DFT results

With AM05+U, we obtain for a Cl dopant on a S site (Cl_S) (4-fold site) in VCu3Ba2S6 (C2/c) (site fraction 1/12) a net spin moment of the cell of 1 μB and a largest spin moment on one atom of 1.200 μB. Calculations on a Bi dopant on a Si site (Bi_Si) (site 3 of 3) in Pd3PtCa2Si4 (C222) (site fraction 1/12) with r²SCAN+SOC (remark: doubtful: it includes the strain energy of another functional's geometry) yield a substitution energy of 1.1 eV.